Simulation summary

DFT (r2SCAN) gives Sr10(PO4)6S (space group P-3) (at 300 K) a lattice thermal conductivity (a) of 0.89 W/(m K), a lattice thermal conductivity (b) of 0.89 W/(m K) and a lattice thermal conductivity (c) of 1.3 W/(m K).
r2SCAN + spin-orbit coupling gives holes in the valence band of rhombohedral barium scandium oxide (Ba3Sc4O9) (space group R-3) a highest power factor over relaxation time (300 K) of 12 ×10¹⁰ W/(m K² s), a highest power factor over relaxation time (600 K) of 26 ×10¹⁰ W/(m K² s) and a highest power factor over relaxation time (900 K) of 33 ×10¹⁰ W/(m K² s).
DFT (r2SCAN) predicts that KNpN2 (space group C2/m) (at 600 K) has a frequency below which heat is carried (50%) of 77 cm-1 and a frequency below which heat is carried (90%) of 298 cm-1.
hybrid DFT (HSE06) predicts that monoclinic Ag4SiS4 (space group C2) has an electronic permittivity of 6.62, a refractive index of 2.57, a birefringence of 0.265, a reflectance below the gap of 0.194 and an electronic polarisability of 28.9 Å³ per formula unit.
DFT (r2SCAN) gives Ba2Ag2SeSF2 (space group P4mm) a highest mode slope of 5.6 cm-1/GPa, a highest mode Gruneisen parameter of 1.10, a least Gruneisen parameter of modes from 50 cm-1 of 1.1 and a bulk modulus of 55 GPa.
DFT (r2SCAN) predicts that monoclinic lutetium ruthenium oxide (LuRu3O9) (space group P21/m) has a volume of 11 Å³ per atom.
r2SCAN + spin-orbit coupling predicts that electrons in SiO2 (space group Cc) has a highest power factor over relaxation time (300 K) of 3.1 ×10¹⁰ W/(m K² s), a highest power factor over relaxation time (600 K) of 8.8 ×10¹⁰ W/(m K² s) and a highest power factor over relaxation time (900 K) of 16 ×10¹⁰ W/(m K² s).
HSE06 + spin-orbit coupling predicts that ZrSe3 (space group P21/m) has a undoped Seebeck coefficient with scattering by density of states (600 K) of -209 μV/K and a undoped Seebeck coefficient with scattering by density of states (900 K) of -206 μV/K.
r2SCAN+rVV10 predicts that WMo2S6 (space group P-6m2) has a nearest neighbours (Mo–S) of 2.40 Å and a nearest neighbours (W–S) of 2.41 Å.
DFT (r2SCAN) predicts that tetragonal Mg3PN (space group P4/mbm) has a volume of 14 Å³ per atom.
r2SCAN + spin-orbit coupling gives monoclinic tantalum diantimonide (space group C2/m) (remark: The undoped crystal's own electrons and holes change the coefficient by 10 μV/K or more up to 10²⁰ per cm³ at 300 K, up to 10²¹ at 600 K and up to 10²¹ at 900 K, and the second set's often at heavier doping and lower temperature too. Those values, of which some even have their sign reversed, hang on the overlap, and on giving electrons and holes the same relaxation time. HSE06 gives these bands no gap) a undoped conductivity over relaxation time (best conducting, 300 K) of 40 ×10¹⁸ per Ω m s, a undoped conductivity over relaxation time (best conducting, 600 K) of 43 ×10¹⁸ per Ω m s, a undoped conductivity over relaxation time (best conducting, 900 K) of 48 ×10¹⁸ per Ω m s, a undoped conductivity over relaxation time (second, 300 K) of 35 ×10¹⁸ per Ω m s, a undoped conductivity over relaxation time (second, 600 K) of 39 ×10¹⁸ per Ω m s and a undoped conductivity over relaxation time (second, 900 K) of 44 ×10¹⁸ per Ω m s.
r2SCAN+rVV10 gives tetragonal potassium magnesium arsenide (KMgAs) (space group P4/nmm) a rms displacement along one axis at 298 K (K) of 0.138 Å, a rms displacement along one axis at 298 K (Mg) of 0.104 Å and a rms displacement along one axis at 298 K (As) of 0.099 Å.